DFT results

With HSE06, we obtain for beta-LiAsSe₂ an electronic part of the relative permittivity (ε_el) of 8.61, a n of 2.93, a double refraction of 0.583, a sub-gap reflectivity R of 0.242 and an electronic contribution to the polarizability of 15.6 Å³ per formula unit.

With HSE06, we obtain for tetragonal PrOBr in P4/nmm, no. 129 an electronic part of the relative permittivity (ε_el) of 4.13, a n of 2.03, a double refraction of 0.086, a sub-gap reflectivity R of 0.116 and an electronic contribution to the polarizability of 7.90 Å³ per formula unit.

With r2SCAN and HSE06, we obtain for triclinic Ho₂Cu(SO₄)₂(TeO₃)₂ in P1̄, no. 2 an electronic part of the relative permittivity (ε_el) of 3.32, an ε_ionic of 5.93, a n of 1.82, a double refraction of 0.116, a sub-gap reflectivity R of 0.085 and an electronic contribution to the polarizability of 28.8 Å³ per formula unit.

With HSE06, we obtain for maricite NaMnPO4 in Pnma an electronic part of the relative permittivity (ε_el) of 2.79, a n of 1.67, a double refraction of 0.016, a sub-gap reflectivity R of 0.063 and an electronic contribution to the polarizability of 7.14 Å³ per formula unit. Experiment gives NaMnPO4 (Pnma) a refractive index of 1.671 (natrophilite, at 589 nm, least principal value).